First-principles data

Within r2SCAN+rVV10, monoclinic Li3TlCl6 (C2, No. 5) is found to have a mean atomic volume of 21.2 A^3/atom.

Within r²SCAN, Pt3Ga7 (Im-3m) is found to have a planar-surface αs of 41 %, a plasmonic quality factor −ε1/ε2 at 633 nm of 0.03, a reflectance at 633 nm of 56 %, a luminous transmittance in daylight (10 nm film) of 21 %, an absolute reflectance anisotropy between polarizations at 633 nm of 0 points and a principal plasma energy ratio ħω_p,mid/ħω_p,max of 1.

Within PBEsol with the coupling to phonons, tetragonal ScZrCo4Si4 (P4/mmm, No. 123) is found to have a Sommerfeld constant γ of 12.66 mJ/(mol K²).

Within r²SCAN, tetragonal LiSb2 (P4/mmm, No. 123) is found to have a ΔHf of -0.22 eV per atom.

tetragonal YAgSb2 (P4/nmm, No. 129) was studied in r²SCAN, where its magnetic moment per atom equals 0.00 Bohr magnetons per atom.

Within r²SCAN, tetragonal KIn4 (I4/mmm, No. 139) is found to have a lowest principal value of ρe-ph at 300 K from the r2SCAN functional of 14.94 μΩ·cm, a resistivity anisotropy ρ_max/ρ_min (r2SCAN) of 3.81, a r2SCAN electron-phonon resistivity at 77 K in the Ziman approximation of 4.39 μΩ·cm, a temperature coefficient of the phonon-limited resistivity at 300 K in r2SCAN of 0.341 % per K, a τ_Drude(300 K) of 11.4 fs and an intraband plasma energy at the r2SCAN level of 4.65 eV.

Within r²SCAN, RhIrO4 (Pmn21) is found to have a mean atomic volume of 10.5 A^3/atom.

Within r²SCAN, monoclinic WSeBr4 (Cc, No. 9) is found to have an optical dielectric constant calculated with r2SCAN of 5.65.